Relaxed structures from a DFT study of these cases:
- a Se vacancy with added F near the interface of h-BN on monolayer WSe2
- a Se vacancy near the interface of h-BN on monolayer WSe2

They can include metastable forms and reference structures, such as a clean host or a free molecule. Learned potentials proposed many of the starting structures, and made any amorphous part.

A periodic cell (B84FN84Se32W16, charge -1), relaxed in r2SCAN+rVV10:
217
Lattice="13.1978 0 0 0 11.4296 0 0 0 16.7688" pbc="T T T"
Se 2.471 0.956 1.536
Se 5.77 0.958 1.534
Se 9.081 0.965 1.534
Se 12.361 0.965 1.536
Se 4.118 3.813 1.537
Se 7.42 3.814 1.549
Se 2.459 6.676 1.538
Se 5.781 6.674 1.537
Se 0.817 9.517 1.536
Se 4.119 9.529 1.543
Se 7.422 9.516 1.533
Se 10.72 9.525 1.545
Se 0.819 3.814 1.551
Se 10.718 3.816 1.553
Se 9.073 6.666 1.55
Se 12.367 6.665 1.552
W 4.123 0.006 3.205
W 10.72 0.005 3.204
W 2.472 2.859 3.209
W 5.768 2.861 3.207
W 9.069 2.861 3.213
W 12.369 2.861 3.215
W 0.822 5.718 3.215
W 4.12 5.731 3.188
W 7.421 5.718 3.213
W 10.72 5.717 3.22
W 2.47 8.576 3.207
W 5.772 8.576 3.204
W 9.069 8.573 3.208
W 12.37 8.572 3.21
W 0.811 11.427 3.187
W 7.433 11.427 3.183
Se 5.802 0.939 4.848
Se 2.445 0.937 4.851
Se 9.066 0.95 4.87
Se 12.372 0.951 4.871
Se 0.827 3.809 4.883
Se 4.118 3.846 4.852
Se 7.412 3.809 4.881
Se 10.717 3.809 4.883
Se 2.477 6.673 4.873
Se 5.765 6.672 4.871
Se 9.066 6.673 4.881
Se 12.373 6.671 4.883
Se 0.821 9.533 4.871
Se 4.121 9.534 4.874
Se 7.418 9.533 4.868
Se 10.718 9.53 4.872
F 4.138 1.903 6.679
B 4.153 1.898 8.16
N 10.287 0.538 8.348
B 10.284 4.348 8.349
N 9.341 5.437 8.344
B 12.167 5.982 8.347
B 9.809 6.798 8.33
N 11.222 7.071 8.332
B 7.449 7.613 8.343
N 8.867 7.887 8.33
B 11.695 8.431 8.347
B 9.337 9.249 8.347
B 8.87 0.269 8.376
B 13.123 1.085 8.383
N 1.329 1.355 8.435
N 7.934 1.354 8.432
B 10.759 1.9 8.353
N 12.171 2.172 8.364
B 8.399 2.715 8.418
N 9.816 2.988 8.363
B 12.643 3.534 8.392
N 5.098 4.616 8.434
N 11.696 4.623 8.351
B 1.326 5.164 8.429
B 7.925 5.161 8.384
N 2.736 5.44 8.448
B 5.564 5.969 8.388
N 0.381 6.254 8.367
N 6.983 6.251 8.36
B 3.209 6.794 8.406
N 4.624 7.064 8.389
B 0.854 7.613 8.366
N 2.266 7.884 8.388
B 5.093 8.426 8.402
N 6.509 8.701 8.362
N 13.107 8.701 8.353
B 2.74 9.244 8.432
N 10.753 9.52 8.365
B 0.387 10.062 8.383
B 6.975 10.069 8.377
N 1.794 10.328 8.44
N 8.397 10.336 8.358
B 11.229 10.88 8.355
N 6.039 11.151 8.428
N 12.642 11.151 8.364
B 2.284 0.263 8.476
N 3.677 0.516 8.536
B 6.508 1.094 8.467
N 5.59 2.173 8.526
B 1.81 2.723 8.489
N 3.199 3.002 8.544
B 6.042 3.516 8.478
N 0.849 3.809 8.465
N 7.463 3.806 8.456
B 3.675 4.336 8.481
N 4.153 9.508 8.466
B 4.614 10.883 8.482
N 8.872 0.266 11.635
B 10.285 0.538 11.627
N 13.113 1.082 11.645
B 7.927 1.354 11.64
N 10.757 1.899 11.632
B 5.57 2.171 11.649
B 12.171 2.171 11.635
N 8.4 2.715 11.642
B 9.813 2.987 11.63
N 12.642 3.531 11.641
B 0.86 3.803 11.647
B 7.456 3.803 11.642
N 10.286 4.348 11.627
B 11.7 4.619 11.628
N 7.929 5.165 11.636
B 9.343 5.436 11.623
N 12.172 5.981 11.627
B 0.389 6.253 11.634
B 6.986 6.253 11.635
N 9.815 6.797 11.618
B 4.63 7.07 11.648
B 11.229 7.069 11.617
N 0.859 7.614 11.638
N 7.458 7.614 11.63
B 2.274 7.887 11.645
B 8.872 7.886 11.619
N 5.102 8.431 11.65
N 11.7 8.43 11.62
B 6.515 8.703 11.637
B 13.115 8.703 11.629
N 9.344 9.246 11.621
B 10.757 9.519 11.618
N 0.387 10.063 11.64
N 6.987 10.063 11.642
B 1.803 10.337 11.647
B 8.4 10.335 11.629
N 11.228 10.879 11.626
B 6.043 11.153 11.649
B 12.643 11.152 11.633
N 2.272 0.266 11.663
B 3.688 0.541 11.651
N 6.515 1.082 11.658
B 1.331 1.355 11.652
N 4.158 1.899 11.675
N 1.801 2.715 11.664
B 3.217 2.986 11.652
N 6.044 3.532 11.66
N 3.687 4.349 11.666
B 5.101 4.62 11.654
N 1.331 5.165 11.651
B 2.746 5.436 11.652
N 5.573 5.982 11.651
N 3.216 6.798 11.654
N 2.744 9.247 11.654
B 4.159 9.521 11.651
N 4.63 10.879 11.662
N 10.764 9.514 14.85
B 2.279 0.262 14.898
B 8.878 0.262 14.889
N 3.694 0.533 14.904
N 10.293 0.533 14.89
B 6.52 1.078 14.895
B 13.12 1.078 14.892
N 1.335 1.35 14.895
N 7.934 1.35 14.89
B 4.165 1.894 14.903
B 10.764 1.894 14.893
N 5.579 2.167 14.9
N 12.177 2.167 14.892
B 1.807 2.711 14.884
B 8.406 2.711 14.878
N 3.221 2.982 14.903
N 9.82 2.982 14.891
B 6.05 3.527 14.883
B 12.65 3.528 14.88
N 0.865 3.799 14.863
N 7.464 3.799 14.859
B 3.693 4.343 14.9
B 10.292 4.343 14.89
N 5.108 4.616 14.898
N 11.707 4.616 14.89
B 1.337 5.159 14.884
B 7.935 5.159 14.878
N 2.751 5.431 14.899
N 9.35 5.431 14.888
B 5.578 5.976 14.896
B 12.178 5.977 14.891
N 0.394 6.248 14.897
N 6.993 6.248 14.894
B 3.221 6.793 14.897
B 9.82 6.793 14.886
N 4.635 7.065 14.894
N 11.234 7.065 14.884
B 0.865 7.609 14.897
B 7.464 7.609 14.893
N 2.279 7.882 14.896
N 8.878 7.882 14.887
B 5.106 8.426 14.88
B 11.705 8.426 14.872
N 6.521 8.697 14.891
N 13.119 8.697 14.889
B 2.751 9.243 14.882
B 9.35 9.243 14.873
N 4.165 9.514 14.861
B 0.394 10.058 14.892
B 6.993 10.058 14.891
N 1.808 10.331 14.896
N 8.407 10.331 14.887
B 4.636 10.874 14.884
B 11.235 10.874 14.874
N 6.05 11.146 14.895
N 12.649 11.146 14.889

A periodic cell (B84FN84Se32W16, charge +1), relaxed in HSE06+D3(BJ):
217
Lattice="13.1978 0 0 0 11.4296 0 0 0 16.7688" pbc="T T T"
Se 1.603 0.81 1.529
Se 8.301 0.81 1.528
Se 3.264 3.705 1.525
Se 6.632 3.7 1.524
Se 3.278 9.331 1.527
Se 6.618 9.336 1.525
Se 4.951 0.807 1.616
Se 11.551 0.807 1.562
Se 9.905 3.667 1.577
Se 13.191 3.662 1.578
Se 1.633 6.52 1.562
Se 4.951 6.519 1.58
Se 8.273 6.519 1.561
Se 11.551 6.515 1.571
Se 9.906 9.371 1.577
Se 13.188 9.377 1.578
W 1.665 2.702 3.208
W 8.237 2.703 3.206
W 11.548 2.698 3.223
W 4.948 2.864 3.167
W -0.001 5.57 3.225
W 3.274 5.571 3.214
W 6.631 5.569 3.212
W 9.905 5.572 3.224
W 1.652 8.412 3.217
W 4.951 8.447 3.204
W 8.245 8.412 3.216
W 11.549 8.414 3.226
W 3.174 11.207 3.17
W 6.731 11.209 3.169
W 9.913 11.293 3.217
W 13.188 11.295 3.219
Se 4.953 0.81 4.453
Se 4.953 6.528 4.845
Se 1.632 0.803 4.873
Se 8.272 0.805 4.872
Se 11.55 0.804 4.882
Se 0.005 3.654 4.863
Se 3.287 3.686 4.872
Se 6.609 3.683 4.87
Se 9.891 3.658 4.862
Se 1.643 6.52 4.879
Se 8.261 6.52 4.878
Se 11.55 6.513 4.881
Se 3.289 9.357 4.872
Se 6.61 9.362 4.872
Se 9.899 9.375 4.865
Se 13.194 9.379 4.867
F 4.953 0.815 6.182
B 9.106 0.305 8.343
N 10.52 0.576 8.3
B 0.153 1.121 8.32
B 10.993 1.937 8.298
N 12.408 2.209 8.282
B 8.636 2.753 8.349
N 10.05 3.025 8.306
B 12.879 3.57 8.285
N 1.096 3.842 8.308
N 7.693 3.842 8.337
B 10.521 4.385 8.278
N 5.336 4.658 8.345
N 11.935 4.658 8.263
B 1.566 5.202 8.299
B 8.164 5.202 8.3
N 2.981 5.474 8.3
N 9.578 5.475 8.265
B 5.807 6.019 8.327
B 12.406 6.02 8.28
N 0.623 6.291 8.282
N 7.221 6.291 8.303
B 3.452 6.836 8.315
B 10.05 6.836 8.277
N 4.865 7.109 8.333
N 11.464 7.109 8.287
B 1.095 7.652 8.301
B 7.692 7.652 8.315
N 2.509 7.925 8.308
N 9.107 7.925 8.281
B 11.936 8.469 8.295
N 0.152 8.74 8.305
B 9.578 9.286 8.297
N 10.993 9.557 8.285
B 0.624 10.101 8.321
N 8.634 10.374 8.331
B 11.464 10.918 8.291
N 12.879 11.19 8.293
B 2.51 0.305 8.448
N 1.566 1.393 8.385
N 8.164 1.393 8.386
B 2.038 2.753 8.379
N 3.451 3.025 8.42
B 6.279 3.568 8.393
B 3.923 4.384 8.358
B 5.336 8.469 8.373
N 6.75 8.74 8.361
B 2.981 9.286 8.367
N 4.394 9.558 8.41
B 7.22 10.102 8.394
N 2.038 10.374 8.368
B 6.75 1.121 8.462
B 4.393 1.936 8.505
N 5.809 2.212 8.485
B 4.864 10.919 8.498
N 6.281 11.189 8.479
N 3.917 0.575 8.561
B 10.528 0.58 11.649
N 11 1.94 11.644
B 12.414 2.212 11.647
B 10.057 3.029 11.645
N 12.885 3.573 11.642
N 10.528 4.39 11.636
B 11.942 4.662 11.634
N 1.573 5.206 11.649
N 8.172 5.206 11.65
B 9.586 5.478 11.638
N 12.414 6.022 11.631
B 0.63 6.295 11.639
N 10.057 6.839 11.634
B 11.471 7.111 11.632
N 1.101 7.655 11.645
B 9.114 7.927 11.644
N 11.942 8.472 11.636
B 0.159 8.744 11.645
N 9.586 9.288 11.647
B 11 9.56 11.641
N 11.471 10.921 11.645
N 2.515 0.307 11.691
N 9.114 0.307 11.661
B 3.929 0.58 11.697
N 0.158 1.124 11.658
N 6.758 1.124 11.693
B 1.572 1.396 11.674
B 8.172 1.396 11.671
N 4.401 1.941 11.701
B 5.815 2.213 11.692
N 2.044 2.757 11.673
N 8.643 2.757 11.66
B 3.458 3.029 11.683
N 6.286 3.574 11.68
B 1.101 3.845 11.653
B 7.7 3.845 11.663
N 3.929 4.39 11.674
B 5.344 4.662 11.672
B 2.987 5.478 11.659
N 5.815 6.023 11.663
B 7.229 6.295 11.655
N 3.458 6.839 11.659
B 4.872 7.111 11.665
N 7.7 7.655 11.654
B 2.515 7.927 11.659
N 5.344 8.472 11.674
B 6.758 8.744 11.669
N 2.987 9.288 11.675
B 4.401 9.56 11.684
N 0.63 10.104 11.657
N 7.229 10.104 11.679
B 2.044 10.377 11.675
B 8.643 10.376 11.662
N 4.872 10.921 11.702
B 6.286 11.193 11.691
B 12.885 11.193 11.653
B 8.652 2.754 14.949
N 11.479 7.109 14.949
B 2.523 0.305 14.973
B 9.122 0.305 14.961
N 3.937 0.577 14.991
N 10.536 0.577 14.967
B 0.167 1.122 14.97
B 6.767 1.122 14.977
N 1.581 1.394 14.957
N 8.18 1.395 14.952
B 4.409 1.938 14.977
B 11.008 1.937 14.96
N 5.824 2.21 14.993
N 12.422 2.21 14.978
B 2.053 2.754 14.955
N 3.467 3.025 14.962
N 10.066 3.025 14.95
B 6.295 3.571 14.977
B 12.894 3.571 14.973
N 1.111 3.843 14.971
N 7.71 3.843 14.968
B 3.938 4.387 14.973
B 10.537 4.386 14.966
N 5.352 4.659 14.984
N 11.951 4.659 14.977
B 1.581 5.204 14.972
B 8.18 5.204 14.969
N 2.995 5.476 14.986
N 9.595 5.476 14.981
B 5.823 6.02 14.963
B 12.421 6.02 14.959
N 0.637 6.292 14.966
N 7.237 6.292 14.968
B 3.467 6.837 14.971
B 10.066 6.837 14.966
N 4.88 7.109 14.954
B 1.109 7.652 14.962
B 7.709 7.652 14.96
N 2.524 7.925 14.981
N 9.123 7.925 14.977
B 5.353 8.469 14.954
B 11.951 8.469 14.951
N 0.168 8.74 14.954
N 6.766 8.74 14.952
B 2.995 9.285 14.98
B 9.595 9.285 14.973
N 4.41 9.558 14.979
N 11.009 9.558 14.969
B 0.638 10.101 14.973
B 7.238 10.101 14.972
N 2.052 10.374 14.989
N 8.651 10.374 14.98
B 4.881 10.918 14.987
B 11.479 10.918 14.972
N 6.295 11.19 14.998
N 12.894 11.19 14.987

A periodic cell (B84FN84Se32W16, charge -1), relaxed in HSE06+D3(BJ):
217
Lattice="13.1978 0 0 0 11.4296 0 0 0 16.7688" pbc="T T T"
Se 1.548 1.236 1.572
Se 4.847 1.236 1.557
Se 8.15 1.236 1.57
Se 11.447 1.239 1.575
Se 3.186 4.1 1.558
Se 6.512 4.097 1.556
Se 9.802 4.088 1.572
Se 13.096 4.086 1.573
Se 1.545 6.939 1.557
Se 8.152 6.938 1.554
Se 11.449 6.946 1.568
Se 4.848 6.951 1.565
Se 3.201 9.808 1.557
Se 6.499 9.811 1.555
Se 9.811 9.816 1.556
Se 13.089 9.818 1.558
W 3.201 0.282 3.213
W 6.497 0.284 3.211
W 9.799 0.282 3.218
W 13.098 0.284 3.22
W 1.551 3.14 3.219
W 8.15 3.14 3.217
W 11.449 3.14 3.225
W 4.849 3.156 3.189
W 3.198 6 3.211
W 6.501 5.998 3.208
W 9.798 5.995 3.213
W 13.099 5.994 3.216
W 1.54 8.849 3.191
W 8.162 8.849 3.187
W 4.852 8.857 3.209
W 11.45 8.857 3.21
Se 4.847 1.275 4.837
Se 3.173 9.788 4.84
Se 6.533 9.79 4.835
Se 1.556 1.231 4.87
Se 8.141 1.232 4.868
Se 11.446 1.231 4.872
Se 3.207 4.096 4.86
Se 6.493 4.094 4.857
Se 9.794 4.096 4.869
Se 13.103 4.093 4.871
Se 1.55 6.956 4.859
Se 4.851 6.955 4.862
Se 8.147 6.956 4.855
Se 11.447 6.951 4.86
Se 9.795 9.8 4.858
Se 13.101 9.802 4.86
F 4.872 10.779 6.634
B 4.888 10.792 8.101
N 10.552 0.457 8.306
B 0.18 1.003 8.332
B 11.02 1.817 8.291
N 12.432 2.091 8.292
B 8.662 2.63 8.325
N 10.077 2.906 8.287
B 6.3 3.438 8.328
B 12.903 3.451 8.288
N 1.117 3.723 8.309
N 7.719 3.72 8.303
B 3.945 4.262 8.344
B 10.544 4.267 8.273
N 5.36 4.533 8.329
N 11.958 4.54 8.274
B 1.59 5.082 8.308
B 8.185 5.081 8.287
N 3.002 5.352 8.329
N 9.602 5.356 8.273
B 5.829 5.894 8.345
B 12.43 5.9 8.291
N 0.645 6.169 8.297
N 7.245 6.169 8.308
B 10.073 6.718 8.29
N 11.489 6.989 8.307
B 1.123 7.53 8.326
B 7.711 7.537 8.322
N 9.133 7.805 8.301
B 11.965 8.349 8.3
N 0.18 8.62 8.309
B 9.606 9.167 8.318
N 11.023 9.437 8.293
B 0.661 9.983 8.326
B 11.495 10.798 8.297
N 12.907 11.071 8.306
B 2.546 0.191 8.427
B 9.136 0.184 8.358
B 6.778 0.985 8.416
N 1.585 1.277 8.401
N 8.2 1.275 8.393
B 4.41 1.804 8.416
N 5.834 2.085 8.372
B 2.061 2.633 8.366
N 3.471 2.909 8.384
B 3.476 6.712 8.374
N 4.889 6.976 8.408
N 2.53 7.796 8.383
B 5.349 8.35 8.431
N 6.775 8.619 8.375
B 3.019 9.16 8.422
B 7.244 9.992 8.409
N 2.065 10.253 8.379
N 8.671 10.253 8.372
N 3.933 0.471 8.476
N 4.412 9.412 8.487
N 6.328 11.072 8.463
N 9.139 0.184 11.648
B 10.552 0.455 11.639
N 0.183 1 11.647
B 1.599 1.271 11.65
B 8.194 1.272 11.647
N 11.024 1.816 11.638
B 12.438 2.088 11.637
N 8.668 2.633 11.645
B 10.081 2.905 11.634
N 12.91 3.449 11.637
B 1.127 3.721 11.642
B 7.724 3.721 11.643
N 10.553 4.266 11.631
B 11.967 4.538 11.63
N 1.597 5.082 11.646
N 8.197 5.082 11.641
B 9.61 5.354 11.632
N 12.438 5.898 11.633
B 0.655 6.171 11.639
B 7.253 6.171 11.645
N 10.082 6.715 11.633
B 11.495 6.987 11.631
N 1.125 7.531 11.648
N 7.725 7.531 11.65
B 9.138 7.804 11.639
N 11.967 8.348 11.637
B 0.183 8.62 11.642
N 9.61 9.164 11.644
B 11.023 9.436 11.637
B 8.665 10.252 11.646
N 11.495 10.797 11.641
B 6.308 11.069 11.65
B 12.91 11.069 11.643
N 2.539 0.184 11.663
B 3.955 0.454 11.652
N 6.782 1.001 11.661
N 4.426 1.817 11.665
B 5.839 2.088 11.655
N 2.069 2.633 11.654
B 3.484 2.904 11.654
N 6.311 3.45 11.655
N 3.954 4.266 11.657
B 5.369 4.538 11.652
B 3.012 5.355 11.65
N 5.84 5.899 11.655
N 3.483 6.715 11.658
B 4.897 6.989 11.655
B 2.541 7.805 11.652
N 5.369 8.348 11.664
B 6.781 8.621 11.653
N 3.011 9.164 11.664
B 4.426 9.439 11.652
N 0.654 9.98 11.651
N 7.254 9.98 11.66
B 2.07 10.253 11.654
N 4.897 10.797 11.674
B 9.142 0.172 14.949
N 1.601 1.261 14.931
N 8.2 1.261 14.93
B 5.842 5.887 14.948
B 12.441 5.887 14.946
B 10.086 6.704 14.948
N 4.901 6.976 14.93
N 11.5 6.976 14.925
B 11.971 8.336 14.947
B 2.543 0.172 14.95
N 3.957 0.444 14.965
N 10.556 0.444 14.962
B 0.188 0.989 14.952
B 6.786 0.989 14.952
B 4.429 1.804 14.966
B 11.028 1.805 14.964
N 5.844 2.078 14.966
N 12.443 2.078 14.964
B 2.073 2.621 14.953
B 8.671 2.621 14.95
N 3.487 2.893 14.965
N 10.086 2.893 14.961
B 6.315 3.438 14.966
B 12.914 3.438 14.966
N 1.131 3.71 14.966
N 7.73 3.71 14.964
B 3.957 4.254 14.965
B 10.556 4.254 14.963
N 5.371 4.527 14.962
N 11.97 4.527 14.96
B 1.601 5.071 14.966
B 8.2 5.071 14.965
N 3.015 5.344 14.965
N 9.614 5.344 14.963
N 0.658 6.159 14.96
N 7.256 6.158 14.96
B 3.487 6.704 14.951
B 1.13 7.519 14.963
B 7.729 7.519 14.962
N 2.545 7.793 14.965
N 9.144 7.793 14.961
B 5.372 8.336 14.951
N 0.187 8.608 14.96
N 6.786 8.607 14.962
B 3.016 9.153 14.966
B 9.614 9.153 14.963
N 4.43 9.425 14.968
N 11.029 9.425 14.962
B 0.658 9.969 14.963
B 7.257 9.969 14.964
N 2.071 10.242 14.963
N 8.671 10.242 14.961
B 4.901 10.785 14.967
B 11.5 10.786 14.965
N 6.314 11.059 14.967
N 12.914 11.059 14.963

A periodic cell (B84FN84Se32W16, net moment 1 μB), relaxed in HSE06+D3(BJ):
217
Lattice="13.1978 0 0 0 11.4296 0 0 0 16.7688" pbc="T T T"
Se 1.896 1.348 1.55
Se 8.524 1.35 1.542
Se 3.543 4.208 1.549
Se 6.861 9.892 1.542
Se 5.203 1.337 1.557
Se 11.793 1.346 1.553
Se 0.243 4.204 1.564
Se 6.855 4.205 1.56
Se 10.15 4.202 1.571
Se 8.503 7.045 1.566
Se 1.886 7.06 1.559
Se 5.209 7.061 1.564
Se 11.799 7.055 1.568
Se 0.25 9.909 1.559
Se 3.548 9.909 1.559
Se 10.15 9.909 1.561
W 0.241 0.39 3.195
W 3.534 0.389 3.201
W 6.895 0.365 3.171
W 10.156 0.39 3.205
W 8.496 3.248 3.214
W 11.799 3.243 3.214
W 1.9 3.251 3.204
W 5.192 3.263 3.2
W 0.249 6.106 3.216
W 3.544 6.117 3.198
W 6.854 6.099 3.216
W 10.153 6.104 3.219
W 1.902 8.963 3.211
W 5.201 8.969 3.21
W 8.503 8.952 3.209
W 11.8 8.961 3.212
Se 1.873 1.337 4.841
Se 5.179 1.354 4.788
Se 3.542 4.231 4.843
Se 8.507 1.336 4.85
Se 11.8 1.336 4.859
Se 0.253 4.197 4.864
Se 6.846 4.196 4.867
Se 10.15 4.195 4.865
Se 1.899 7.058 4.862
Se 5.197 7.06 4.856
Se 8.499 7.052 4.867
Se 11.802 7.06 4.867
Se 0.251 9.922 4.857
Se 3.55 9.916 4.863
Se 6.858 9.914 4.851
Se 10.149 9.915 4.858
F 4.125 1.987 6.343
B 9.046 0.148 8.303
N 10.461 0.419 8.271
B 0.096 0.965 8.345
B 10.934 1.78 8.287
N 12.348 2.052 8.315
B 8.575 2.595 8.334
N 9.99 2.867 8.287
B 12.82 3.413 8.325
B 10.461 4.228 8.279
N 11.875 4.501 8.283
B 8.102 5.043 8.305
N 9.517 5.317 8.278
B 5.744 5.857 8.347
B 12.346 5.861 8.292
N 0.562 6.133 8.299
N 7.159 6.132 8.297
B 9.989 6.678 8.286
N 11.402 6.95 8.296
B 1.034 7.494 8.302
B 7.631 7.493 8.29
N 2.448 7.766 8.328
N 9.046 7.767 8.283
B 5.274 8.309 8.339
B 11.875 8.31 8.286
N 0.091 8.582 8.285
N 6.689 8.582 8.304
B 9.518 9.128 8.28
N 10.933 9.399 8.277
B 0.564 9.944 8.309
B 7.158 9.945 8.319
N 8.574 10.216 8.287
B 11.405 10.761 8.277
N 12.819 11.033 8.299
B 2.452 0.147 8.436
B 6.688 0.966 8.421
N 1.506 1.235 8.427
N 8.105 1.235 8.359
B 6.218 3.407 8.424
N 1.033 3.685 8.386
N 7.633 3.683 8.351
N 5.274 4.498 8.407
B 1.505 5.044 8.358
N 2.917 5.318 8.386
B 3.389 6.676 8.355
N 4.803 6.948 8.351
B 2.919 9.127 8.352
N 4.333 9.397 8.37
N 1.976 10.216 8.355
B 4.801 10.761 8.425
N 6.218 11.032 8.382
N 3.861 0.411 8.513
B 4.33 1.781 8.481
N 5.754 2.051 8.504
B 1.979 2.598 8.471
B 3.858 4.225 8.461
N 3.383 2.875 8.58
N 9.048 0.147 11.645
B 10.462 0.419 11.639
N 10.933 1.78 11.642
B 9.99 2.868 11.642
N 10.462 4.229 11.637
B 11.876 4.501 11.641
N 8.105 5.046 11.649
B 9.519 5.317 11.636
N 12.348 5.862 11.637
B 0.564 6.134 11.649
N 9.991 6.678 11.629
B 11.405 6.95 11.63
N 1.035 7.495 11.649
N 7.634 7.495 11.643
B 9.048 7.767 11.633
N 11.876 8.311 11.63
B 0.092 8.583 11.641
N 9.519 9.127 11.632
B 10.933 9.4 11.63
B 8.576 10.216 11.643
N 11.405 10.76 11.636
B 12.819 11.033 11.648
N 2.449 0.147 11.687
B 3.863 0.42 11.691
N 0.092 0.963 11.662
N 6.691 0.963 11.679
B 1.506 1.236 11.68
B 8.105 1.235 11.659
N 4.334 1.78 11.707
B 5.748 2.052 11.688
B 12.347 2.052 11.652
N 1.977 2.596 11.692
N 8.576 2.596 11.653
B 3.392 2.868 11.694
N 6.22 3.413 11.684
N 12.818 3.413 11.655
B 1.035 3.685 11.671
B 7.633 3.685 11.661
N 3.863 4.23 11.695
B 5.277 4.501 11.682
N 1.506 5.046 11.668
B 2.921 5.317 11.677
N 5.749 5.862 11.669
B 7.162 6.134 11.652
N 3.392 6.678 11.669
B 4.806 6.951 11.666
B 2.449 7.767 11.66
N 5.277 8.311 11.664
B 6.691 8.583 11.654
N 2.92 9.128 11.667
B 4.335 9.4 11.671
N 0.564 9.944 11.652
N 7.163 9.944 11.657
B 1.978 10.216 11.668
N 4.806 10.76 11.686
B 6.22 11.033 11.674
B 0.095 0.959 14.949
N 1.509 1.23 14.942
N 8.108 1.23 14.936
B 9.994 6.674 14.946
N 4.808 6.945 14.943
N 11.407 6.945 14.934
B 11.879 8.305 14.947
B 2.451 0.142 14.967
B 9.05 0.142 14.957
N 3.866 0.414 14.986
N 10.465 0.414 14.971
B 6.694 0.959 14.953
B 4.338 1.775 14.976
B 10.937 1.775 14.963
N 5.752 2.048 14.962
N 12.351 2.048 14.952
B 1.981 2.59 14.957
B 8.58 2.59 14.95
N 3.395 2.862 14.979
N 9.994 2.863 14.965
B 6.223 3.408 14.966
B 12.822 3.408 14.96
N 1.039 3.679 14.962
N 7.638 3.679 14.96
B 3.866 4.224 14.979
B 10.465 4.224 14.968
N 5.28 4.496 14.981
N 11.879 4.496 14.97
B 1.509 5.04 14.972
B 8.109 5.04 14.968
N 2.923 5.313 14.974
N 9.522 5.313 14.964
B 5.751 5.857 14.967
B 12.35 5.857 14.96
N 0.566 6.129 14.977
N 7.165 6.129 14.978
B 3.395 6.674 14.955
B 1.038 7.49 14.968
B 7.637 7.49 14.965
N 2.453 7.763 14.958
N 9.052 7.763 14.95
B 5.28 8.305 14.954
N 0.095 8.577 14.966
N 6.694 8.577 14.967
B 2.924 9.123 14.964
B 9.523 9.123 14.954
N 4.339 9.394 14.963
N 10.937 9.394 14.95
B 0.566 9.939 14.97
B 7.165 9.939 14.968
N 1.98 10.211 14.976
N 8.579 10.211 14.967
B 4.809 10.755 14.974
B 11.408 10.755 14.963
N 6.223 11.028 14.971
N 12.821 11.028 14.965
